According to HSE06 ΔSCF on r²SCAN+rVV10 geometries, an Al atom (bonded to O and 2 C, and to O of the surface) of intact adsorbed AlMe2(OiPr) on α-cristobalite SiO2(101) with 4.9 single silanols per nm² (coverage 0.61 per nm²) (remark: not checked against measurements) has a ΔBE(Al 2p3/2) vs. Al bonded to O and 2 C in AlMe2(OiPr) gas of -0.59 eV.
According to PBEsol ΔSCF on r²SCAN+rVV10 geometries, an Al atom (in AlCl2; bonded to 2 Cl, and to O and Ir of the surface) of reacted AlMeCl2 (split into AlCl2 (on Ir and O) and CH3 (on O)) on Ir(111) with one fcc-bound O atom per four top-layer Ir atoms (2×2 periodicity) (areal coverage of 0.98 per square nanometer) (remark: not checked against measurements; other products may be lower) has a core-level Al 2p3/2 binding-energy shift (relative to Al bonded to C and 2 Cl in gaseous AlMeCl2, after adding the adsorbate-free surface's work function) of -2.46 eV.
According to HSE06 ΔSCF on r²SCAN+rVV10 geometries, an Al atom (in CH5AlN; bonded to N and C, and to 2 N of the surface) of the adsorbed product of the step N-AlMe2* + NH3 → N-AlMe(NH2)* + CH4 (earlier: AlMe3 monomer binds at N-H and loses Me as CH4) on AlN(10-10) fully covered with Al-NH2 and N-H groups (one NH2 per top Al, one H per top N) (areal coverage of 1.08 per square nanometer) (remark: its lab check passed, but had no case like this; the product may have lower forms) has an Al 2p3/2 BE shift from the substrate signal of -0.10 eV.
According to RPBE ΔSCF on r²SCAN+rVV10 geometries, an Al atom (bonded to 2 C and Cl, and to 3 Ru of the surface) of intact adsorbed AlMe2Cl on clean Ru(0001) (areal coverage of 0.99 per square nanometer) (remark: not checked against measurements; at best metastable, as a reacted form is lower) has a ΔBE(Al 2p3/2) vs. Al bonded to 2 C and Cl in AlMe2Cl(g) (adsorbate-free surface work function added) of -2.59 eV.
At the RPBE ΔSCF on r²SCAN+rVV10 geometries level, a surface Al atom (bonded to 6 Ni and 2 Al, and to F of the adsorbate; 0.1 Å above the adsorbate-free surface's top heavy atom) beside reacted CF2 (split into CF (on Al and Ni) and F (on Al)) on bare NiAl(110) (coverage 1.08 per nm²) (remark: its lab check passed, but had no case like this; other products may be lower) shows an Al 2p3/2 BE shift from the substrate signal of 0.47 eV.
According to HSE06 ΔSCF on r²SCAN+rVV10 geometries, an Al atom (in C3H7AlO; bonded to O, and to 3 O of the surface) of the adsorbed product of the step O-H* + O-AlMe(OiPr)* → (O)2Al(OiPr)* + CH4 (earlier: AlMe2(OiPr) monomer binds at O-H and loses Me as CH4) on hydroxylated alpha-phase Al2O3 (0001) with 15.3 × 10¹⁴ bridging OH groups per cm² (areal coverage of 0.73 per square nanometer) (remark: not checked against measurements; the product may have lower forms) has a ΔBE(Al 2p3/2) vs. Al bonded to O and 2 C in AlMe2(OiPr) gas of -1.84 eV.
According to PBEsol ΔSCF on r²SCAN+rVV10 geometries, a surface Al atom (bonded to 6 Ru and Al, and to N and Si of the adsorbate; 0.2 Å above the adsorbate-free surface's top heavy atom) beside reacted SiH3(NEt2) (split into C4H11NSi (on Al and Ru) and 2 × H (on Ru)) on pristine RuAl (110) facet (areal coverage of 1.00 per square nanometer) (remark: its lab check passed, but had no case like this; other products may be lower) has an Al 2p3/2 BE shift from the substrate signal of 0.63 eV.
At the RPBE ΔSCF on r²SCAN+rVV10 geometries level, an Al atom (bonded to 2 C and Cl) of intact adsorbed AlMe2Cl on bare Al(111) (coverage 0.91 per nm²) (remark: not checked against measurements) shows a ΔBE(Al 2p3/2) vs. Al bonded to 2 C and Cl in AlMe2Cl(g) (adsorbate-free surface work function added) of -3.43 eV.
At the r²SCAN ΔSCF on r²SCAN+rVV10 geometries level, an Al atom (in AlCl2; bonded to 2 Cl, and to Si of the surface) of reacted AlMeCl2 (split into AlCl2 (on Si) and CH3 (on Si)) on pristine p(2×2)-reconstructed Si(100) with buckled dimers (areal coverage of 0.85 per square nanometer) (remark: not checked against measurements; other products may be lower) shows a core-level Al 2p3/2 binding-energy shift (relative to Al bonded to C and 2 Cl in gaseous AlMeCl2) of -1.80 eV, an initial-state part of the Al 2p3/2 shift (relative to Al bonded to C and 2 Cl in gaseous AlMeCl2) of 0.77 eV and a final-state (screening) part of the Al 2p3/2 shift (relative to Al bonded to C and 2 Cl in gaseous AlMeCl2) of -2.57 eV.
According to PBEsol ΔSCF on r²SCAN+rVV10 geometries, an Al atom (bonded to 3 C, and to Si and 2 Ti of the surface) of intact adsorbed AlMe3 on clean C54-TiSi2(001) (areal coverage of 0.64 per square nanometer) (remark: not checked against measurements; the thin slab distorts; the surface is metastable, as it has a lower form; a bond of the surface opens) has a core-level Al 2p3/2 binding-energy shift (relative to Al bonded to 3 C in gaseous AlMe3, after adding the adsorbate-free surface's work function) of -2.05 eV.
According to RPBE ΔSCF on r²SCAN+rVV10 geometries, an Al atom (bonded to 3 F, and to Cu of the surface) of intact adsorbed AlF3 on clean Cu(111) (areal coverage of 1.14 per square nanometer) (remark: not checked against measurements) has an aluminum 2p3/2 core-electron binding energy shift (ΔCEBE) from Al bonded to 3 F in gaseous AlF3, after addition of the work function of the surface without adsorbate of -5.28 eV.
According to r²SCAN ΔSCF on r²SCAN+rVV10 geometries, an Al atom (in C4H10AlO; bonded to O and C, and to Co of the surface) of reacted AlMe2(OiPr) (split into C4H10AlO (on Co and Si) and CH3 (on Si)) on clean Si-Co-Si trilayer-terminated CoSi2(111) (areal coverage of 0.91 per square nanometer) (remark: not checked against measurements; other products may be lower) has a core-level Al 2p3/2 binding-energy shift (relative to Al bonded to O and 2 C in gaseous AlMe2(OiPr), after adding the adsorbate-free surface's work function) of -0.88 eV, an initial-state part of the Al 2p3/2 shift (relative to Al bonded to O and 2 C in gaseous AlMe2(OiPr), after adding the adsorbate-free surface's work function) of 2.14 eV and a final-state (screening) part of the Al 2p3/2 shift (relative to Al bonded to O and 2 C in gaseous AlMe2(OiPr), after adding the adsorbate-free surface's work function) of -3.02 eV.